DFT results

Formula  Space group  Functional  Volume per atom [Å³/atom]
Co1 S2 Ti3 Zr3  No. 189  HSE06  16.0
Sr4Mg2BiP3  Cm  PET-OMat-S (machine-learned potential)  29.4